First-principles data

Formula & Space group & System & Method & Average DOS within approximately ±0.4 eV of the Fermi level [states/eV per atom] \\
\hline
ordered Mg$_{0.625}$Hg$_{0.375}$ & P6$_3$/mcm & - & DFT (r2SCAN) & 0.282 \\
CGe$_3$ & P-6m2 & V$_{Ge}$ (q = 0) center (site 3 of 3), 32-atom simulation cell & GFN1-xTB (tight binding) & 0.278 \\
CN$_3$Nb$_4$ & Cmmm & B$_{N}$ center (site 2 of 2), 16.7% B substitution & DFT (PBEsol) & 0.411 \\
GeSi$_3$Sn$_2$ & P3m1 & Si$_{i}$ (q = 0) center, 24-atom simulation cell & DFT (PBEsol) & 0.193 \\